Calculated properties

At the MACE-MPA-0+D3(BJ) (machine-learned potential) level, COS in R3m shows a V/N of 23.2 A^3/atom.
According to DFT (PBEsol), ordered Cd0.75Hg0.25Se in Pm-3m, No. 221 has a V/N of 22.4 A^3/atom.
According to r2SCAN+D3(BJ), TiTeHI in R3m, No. 160 has a V/N of 20.6 A^3/atom.
At the CHGNet 0.3.0 (machine-learned potential) level, Ti4Ni4In2BiSb in I-4 (-1.5% biaxial strain in the (001) plane) shows a V/N of 17.6 A^3/atom.
According to r2SCAN meta-GGA, In5AlP4Sb2 in P3m1, No. 156 has a V/N of 27.7 A^3/atom.
According to r2SCAN meta-GGA, the vanadium chromium boride VCr3B2 in Fmm2, No. 42 (+1.6% uniaxial strain along [001]) has a V/N of 9.6 A^3/atom.
According to DFT (PBEsol), TiSi2C3 in Imm2 has a V/N of 11.2 A^3/atom.
At the optB88-vdW level, In4N2PAs in I-4, No. 82 (+1.5% biaxial strain in the (001) plane) shows a V/N of 21.3 A^3/atom.
According to r2SCAN+SOC, Li2GeSe3 in Imm2, No. 44 has a V/N of 23.6 A^3/atom.
At the DFT (PBEsol) level, cubic double perovskite Sr2AlTaO6 shows a V/N of 11.7 A^3/atom.
At the N12 level, Fe2Pt3Ni in C2/m shows a V/N of 13.3 A^3/atom.
According to r2SCAN+D3(BJ), Rb2LiAgThO4 in Cm has a V/N of 17.3 A^3/atom.